{"formula": "Cu2ScGaO4", "sg": "P-3m1, no. 164", "xc": "DFT-PBEsol", "density [g/cm³]": 5.413, "mean distance to the nearest neighbour [Å]": 1.881, "lattice constant a [Å]": 3.085, "lattice constant c [Å]": 11.38, "mean distance from the Sc site to its 6 nearest neighbours [Å]": 2.074}
{"formula": "C14 Laves phase NbFe2", "sg": "P63/mmc, no. 194", "case": "-4.5% isotropic strain within the (0001) plane", "xc": "TPSS", "remark": "doubtful", "density of states within about 0.4 eV of the Fermi level [states/eV per atom]": 1.127, "spin polarisation near the Fermi level [%]": 12.01, "largest spin moment on one atom [μB]": 1.063}
{"formula": "HfO2", "sg": "Pnma, no. 62", "case": "with the lattice vectors of TiO2", "xc": "DFT-PBE", "lowest optical phonon at the zone centre (negative if imaginary) [cm⁻¹]": 47.78, "mean electronic relative permittivity": 3.344, "long-wavelength refractive index (mean over directions)": 1.829, "expt.": "unstrained HfO2 (phase not stated): electronic permittivity = 4 (from refractive index squared), refractive index = 1.95 (infrared)"}
{"formula": "InSc2BN4", "sg": "Cm, no. 8", "xc": "DFT-PBEsol", "remark": "without LO-TO splitting", "highest zone-center phonon frequency [cm-1]": 1022}
{"formula": "wurtzite-derived ZnSiN2", "case": "under uniaxial strain of +1.5% in the [100] direction, other dimensions fixed", "xc": "r2SCAN+rVV10", "mean electron effective mass [m_e]": 0.33}
{"formula": "SnZnSe2", "sg": "R-3m, no. 166", "xc": "PET-MAD-S 1.6 (machine-learned potential)", "bulk modulus [GPa]": 63}
{"formula": "Te4Se5", "sg": "P1, no. 1", "case": "ordered P1 structure with 89% unlike-atom pairs", "xc": "HSE06@PBE", "calculated smallest direct gap [eV]": 0.662}
{"formula": "Si5C7", "sg": "Amm2, no. 38", "case": "under 0.5 GPa pressure", "xc": "r2SCAN+rVV10", "longest distance from C to its first shell of neighbours [Å]": 1.734, "change in volume [%]": -1.891}
{"formula": "bismite (Bi2O3)", "case": "-1.5% isotropic strain within the (010) plane", "xc": "CHGNet 0.3.0+D3(BJ) (machine-learned potential)", "remark": "doubtful: it relaxed to a cell whose proportions differ from the given one's by over 8%", "energy relative to the unstrained cell [meV/atom]": 2.677, "mean in-plane stress, positive in tension [GPa]": -1.762}
{"formula": "HfZrVRe3", "sg": "P63mc", "case": "-1.5% biaxial strain in the (0001) plane", "xc": "DFT-PBEsol", "volume [Å³/atom]": 16.5}
{"formula": "1T-TiTe2", "sg": "P-3m1", "xc": "r2SCAN+rVV10", "remark": "without LO-TO splitting", "highest zone-center phonon frequency [cm-1]": 270}
{"formula": "KCr2O4", "sg": "Pnma, no. 62", "xc": "DFT-r2SCAN", "largest spin moment on one atom [μB]": 2.800}
{"formula": "W2MoGe2Si4", "sg": "C2/m, no. 12", "xc": "DFT (LDA)", "density of states within about 0.2 eV of the Fermi level [states/eV per atom]": 0.122}
{"formula": "IrCu", "sg": "P4/mmm, no. 123", "xc": "DFT-r2SCAN", "formation energy [eV/atom]": 0.27}
{"formula": "SbBN2", "sg": "R32, no. 155", "case": "under 12 GPa pressure", "xc": "DFT-HSE06", "calculated smallest direct gap [eV]": 0.401}
{"formula": "PbHgS2", "sg": "P3m1, no. 156", "xc": "DFT-PBEsol", "mean electron effective mass [m_e]": 0.17}